Simulation summary

PBEsol ΔSCF on r²SCAN+rVV10 geometries run on bare Cu(111), surface Cu atom (bonded to 9 Cu, and to F of the adsorbate; level with the adsorbate-free surface's top heavy atom; one of 5 alike) beside reacted GeF4 (split into F3Ge (on Cu) and F (on Cu)), coverage 1.14 per nm² (remark: its lab check passed, but had no case like this; other products may be lower) finished: Fermi-referenced Cu 2p3/2 XPS binding energy calibrated to a single measured peak = 932.35 eV, Cu 2p3/2 CLS relative to the substrate component = -0.46 eV
B2GP-PLYP-D3(BJ)//ωB97X-D3(BJ) run on gas-phase dissociation GaCl2(OMe) → GaCl2 + OCH3 (remark: not checked against measurements) finished: BDE at 0 K = 3.70 eV